Compound & Symmetry & System & experiment & Functional & Remark & Result \\
\hline
Pb5HgS3Te3 & P3m1 & - & - & PBEsol & doubtful: the gap is so narrow that the bands may be inverted & harmonic average of the effective mass of holes over crystal directions 0.374 m_0 \\
Cs4Pb4I3Cl9 & Pm & +2% biaxial strain in the (100) plane & - & r²SCAN & - & harmonic average of the effective mass of holes over crystal directions 1.886 m_0; elastic strain energy 1.585 meV/atom; average in-plane stress (tensile positive) 0.392 GPa \\
CsNaTlBi intermetallic & R3m & - & - & r²SCAN & - & harmonic average of the effective mass of holes over crystal directions 0.485 m_0 \\
C$_{10}$H$_{7}$F$_{2}$N$_{3}$O & P$\bar{1}$ & - & - & HSE03 & doubtful & harmonic average of the effective mass of holes over crystal directions 2.412 m_0 \\
TiSi$_{3}$O$_{8}$ & P2/m & ε$_{biax}$ = +1.5% in the (001) plane & - & optB88-vdW & - & harmonic average of the effective mass of holes over crystal directions 1.568 m_0; elastic strain energy 5.463 meV/atom; average in-plane stress (tensile positive) 6.593 GPa \\
15R-ZnS & - & ε_[0001] = +1.5%, uniaxial & unstrained ZnS (phase not stated): hole mass 0.57 m_e (average weighted mass) & r²SCAN & - & harmonic average of the effective mass of holes over crystal directions 0.477 m_0; elastic strain energy 1.656 meV/atom; stress along the uniaxial loading direction (positive for tension) 1.951 GPa \\
BSe & R$\bar{3}$m & 2 GPa & - & r2SCAN+D4 & - & harmonic average of the effective mass of holes over crystal directions 0.480 m_0 \\
Ga5P3As2 & C2 & - & - & PBEsol & - & harmonic average of the effective mass of holes over crystal directions 0.161 m_0 \\
SiC & P3m1 & ε_[1$\bar{1}$00] = +2%, uniaxial & unstrained SiC (phase not stated): hole mass 1 m_e & r²SCAN & - & harmonic average of the effective mass of holes over crystal directions 0.615 m_0; median energy of optical transitions 7.899 eV; elastic strain energy 6.255 meV/atom; stress along the uniaxial loading direction (positive for tension) 9.732 GPa \\
strontium molybdenum oxide Sr$_{2}$MoO$_{5}$ & I4mm & with the lattice vectors of Ba$_{2}$MoO$_{5}$ & - & HSE06 & doubtful & harmonic average of the effective mass of holes over crystal directions 3.733 m_0 \\
PbSnSeTe & P63mc & - & - & HLE17 & - & harmonic average of the effective mass of holes over crystal directions 0.475 m_0 \\
elpasolite YbNaCs$_{2}$F$_{6}$ & - & - & - & r2SCAN+rVV10 & doubtful & harmonic average of the effective mass of holes over crystal directions 6.874 m_0 \\
C$_{6}$Al$_{2}$Cl$_{10}$N$_{2}$S$_{4}$ & P$\bar{1}$ & 1.5 GPa & - & r2SCAN+D3(BJ) & - & harmonic average of the effective mass of holes over crystal directions 3.210 m_0 \\
C$_{18}$H$_{12}$N$_{2}$S$_{2}$ & P$\bar{1}$ & - & - & r2SCAN+D3(BJ) & - & harmonic average of the effective mass of holes over crystal directions 1.526 m_0 \\
CuC$_{6}$F$_{5}$ & Cmcm & - & - & rev-vdW-DF2 & doubtful & harmonic average of the effective mass of holes over crystal directions 1.201 m_0 \\
Mg$_{2}$GeO$_{4}$ & Fd$\bar{3}$m & - & shear modulus 110 GPa (spinel, single crystal, 298 K), C11 300 GPa (spinel, single crystal, 298 K), C12 118 GPa (spinel, single crystal, 298 K) & r²SCAN & - & harmonic average of the effective mass of holes over crystal directions 0.953 m_0; Hill-averaged shear modulus G$_{H}$ 109.8 GPa; Hill-averaged Young's modulus 274.3 GPa; c$_{11}$ 302.2 GPa; c$_{12}$ 122.0 GPa \\
ZrGeO4 & P4/nbm & +1% biaxial strain in the (001) plane & - & HSE06 & doubtful & harmonic average of the effective mass of holes over crystal directions 2.297 m_0 \\
SnCd$_{6}$S$_{3}$Se$_{4}$ & Cm & with the lattice vectors of Pb$_{6}$SnS$_{3}$Se$_{4}$ & - & PBEsol & - & harmonic average of the effective mass of holes over crystal directions 0.890 m_0 \\
pyrite-type SiN$_{2}$ & - & uniaxially strained by +2.4% along [001], zero transverse strain & - & r2SCAN+rVV10 & doubtful & harmonic average of the effective mass of holes over crystal directions 0.697 m_0 \\
lead tin magnesium selenide PbSnMg$_{2}$Se$_{4}$ & R3m & - & - & PBEsol & doubtful: the gap is so narrow that the bands may be inverted & harmonic average of the effective mass of holes over crystal directions 0.188 m_0 \\
aluminum hydride AlH$_{3}$ & R$\bar{3}$c & - & - & WC & - & harmonic average of the effective mass of holes over crystal directions 0.997 m_0 \\
rubidium zinc tin telluride Rb$_{2}$ZnSnTe$_{4}$ & I$\bar{4}$2m & ε_[001] = -1%, uniaxial & - & r²SCAN & - & harmonic average of the effective mass of holes over crystal directions 0.703 m_0; elastic strain energy 0.584 meV/atom; stress along the uniaxial loading direction (positive for tension) -0.496 GPa \\
Mg2Hg2SSe3 & P3m1 & - & - & MS1 & - & harmonic average of the effective mass of holes over crystal directions 0.170 m_0 \\
GeSb$_{4}$S$_{7}$ & P$\bar{3}$m1 & - & - & GLLB-SC & - & harmonic average of the effective mass of holes over crystal directions 0.587 m_0 \\
B2PAs & I-42d & - & - & r2SCAN+rVV10 & - & harmonic average of the effective mass of holes over crystal directions 0.248 m_0 \\
magnesium aluminum oxide MgAl$_{2}$O$_{4}$ & R3m & uniaxially strained by -3.6% along [11$\bar{2}$0], zero transverse strain & - & PBEsol & doubtful & harmonic average of the effective mass of holes over crystal directions 1.742 m_0 \\
CBr$_{4}$N$_{2}$S$_{3}$ & Pna2$_{1}$ & - & - & HISS & doubtful & harmonic average of the effective mass of holes over crystal directions 2.551 m_0 \\
zinc tungsten oxide Zn$_{2}$WO$_{4}$ & C2/c & - & - & PBEsol & - & harmonic average of the effective mass of holes over crystal directions 0.440 m_0 \\
SiH$_{4}$ & I$\bar{4}$3m & 1 GPa & - & optB88-vdW & - & harmonic average of the effective mass of holes over crystal directions 1.035 m_0 \\
Si$_{2}$H$_{12}$B$_{2}$N$_{2}$ & P2$_{1}$/c & - & - & optB88-vdW & - & harmonic average of the effective mass of holes over crystal directions 2.502 m_0 \\
C$_{8}$H$_{8}$BrNSe$_{2}$ & P2$_{1}$ & 2 GPa & - & r2SCAN+D3(BJ) & doubtful & harmonic average of the effective mass of holes over crystal directions 2.404 m_0 \\
γ-TeO2 & P212121 & +4.5% shear strain between [010] and [100] & - & LDA & - & harmonic average of the effective mass of holes over crystal directions 3.624 m_0 \\